PBEsol on r²SCAN geometries gives dissolved Cd in TiN (Fm-3m) (rich limits set by the pure elements or spontaneous vacancies, ignoring other compounds) (remark: the same calculation in r2SCAN missed its lab check) a Ti-rich equilibrium activation enthalpy of diffusion via V_Ti, with its most stable site as the zero of energy of 6.17 eV, an equilibrium Ea for N-vacancy-assisted diffusion from the ground-state site, Ti-rich of 5.20 eV, an equilibrium Ea for Ti-vacancy-assisted diffusion from the ground-state site, N-rich of 3.64 eV and a N-rich equilibrium activation enthalpy of diffusion via V_N, with its most stable site as the zero of energy of 12.82 eV. DFT-r2SCAN gives Cr impurity in TiSi (Pnma, #62) (rich limits from the elemental reference phases or the onset of spontaneous vacancy formation, neglecting secondary compound phases) (remark: this method missed its lab check) a Ti-rich equilibrium activation enthalpy of diffusion via V_Ti, with its most stable site as the zero of energy of 7.10 eV and an equilibrium Ea for Ti-vacancy-assisted diffusion from the ground-state site, Si-rich of 4.74 eV.